First-principles data

K4BaBr6 (space group Cmcm, #63); r2SCAN+rVV10; volume 35.5 Å^3/atom
BaCo2(PO4)2 (space group P21/c); r2SCAN+U; nearest-neighbour P–O distance 1.53 Å; nearest-neighbour Co–O distance 1.97 Å; nearest-neighbour Ba–O distance 2.76 Å
AgPS (space group Pnma, #62); r2SCAN; Δa/a0 in percent at a ΔV/V0 of 1% 0.22; percentage b-axis strain at 1% volumetric strain 0.48; relative change in cell parameter c (%) for a relative volume change of 1% 0.29
In4SnS8 (space group R3m, #160); r2SCAN; n (E ⊥ c) 2.536; refractive index for polarisation parallel to the c-axis 2.581
AlTaO4 (space group Pnc2, #30); r2SCAN; powder SHG coefficient 1.36 pm/V; largest second-harmonic generation d coefficient for all-parallel polarisations 2.51 pm/V; Miller coefficient 0.037 pm/V
Sr2CaAl2As4 (space group C2/m, #12), electrons in the conduction band; r2SCAN + spin-orbit coupling (remark: The undoped crystal's own electrons and holes change the coefficient by 10 μV/K or more up to 10¹⁸ per cm³ at 600 K and up to 10¹⁹ at 900 K, and the second set's often at heavier doping and lower temperature too. Those values hang on the gap, and on giving electrons and holes the same relaxation time. r2SCAN usually makes a gap too narrow. HSE06 gives these bands a gap of 0.78 eV); Seebeck coefficient at 900 K and a carrier concentration of 1e+18 cm⁻³ -198 μV/K; Seebeck coefficient at 900 K and a carrier concentration of 1e+19 cm⁻³ -333 μV/K; Seebeck coefficient at 900 K and a carrier concentration of 1e+20 cm⁻³ -193 μV/K; Seebeck coefficient at 900 K and a carrier concentration of 1e+21 cm⁻³ -75 μV/K
CuGa3P2Se2 (space group P-4m2, #115); r2SCAN; rms vibrational amplitude of copper in the c direction at 298 K 0.123 Å; r.m.s. amplitude of thermal vibration of Cu transverse to the c-axis at T = 298 K 0.124 Å; rms vibrational amplitude of gallium in the c direction at 298 K 0.090 Å; r.m.s. amplitude of thermal vibration of Ga transverse to the c-axis at T = 298 K 0.087 Å; rms vibrational amplitude of phosphorus in the c direction at 298 K 0.084 Å; r.m.s. amplitude of thermal vibration of P transverse to the c-axis at T = 298 K 0.080 Å
NbSiAs (space group P4/nmm), holes; HSE06 + spin-orbit coupling; Seebeck coefficient at 600 K and a carrier concentration of 1e+18 cm⁻³ -10 μV/K; Seebeck coefficient at 600 K and a carrier concentration of 1e+19 cm⁻³ -9 μV/K; Seebeck coefficient at 600 K and a carrier concentration of 1e+20 cm⁻³ -5 μV/K; Seebeck coefficient at 600 K and a carrier concentration of 1e+21 cm⁻³ 15 μV/K
Ba2ZnAs2 (space group Ibam), holes; r2SCAN + spin-orbit coupling (remark: The undoped crystal's own electrons and holes change the coefficient by 10 μV/K or more up to 10¹⁹ per cm³ at 900 K, and the second set's often at heavier doping and lower temperature too. Those values hang on the gap, and on giving electrons and holes the same relaxation time. r2SCAN usually makes a gap too narrow. HSE06 gives these bands a gap of 1.11 eV); Seebeck coefficient at 900 K and a carrier concentration of 1e+18 cm⁻³ 288 μV/K; Seebeck coefficient at 900 K and a carrier concentration of 1e+19 cm⁻³ 523 μV/K; Seebeck coefficient at 900 K and a carrier concentration of 1e+20 cm⁻³ 339 μV/K; Seebeck coefficient at 900 K and a carrier concentration of 1e+21 cm⁻³ 143 μV/K
ordered Mg0.5Hg0.5Se (space group Pmn21, #31); r2SCAN and r2SCAN+rVV10; highest LO frequency of the IR-active modes 309 1/cm
MnAuSn (space group F-43m); PBEsol; EPC constant λ for minority-spin electrons 0.092; minority-spin transport electron-phonon coupling constant 0.093
YRh2Si2 (space group I4/mmm, #139), Rh 3d XPS peak, reference: rhodium, in space group 225; r2SCAN; XPS binding energy referenced to EF 307.62 eV; core-electron binding energy shift (ΔCEBE) 0.42 eV; initial-state contribution to the core-level shift 0.06 eV; core-hole screening contribution to the binding energy shift 0.37 eV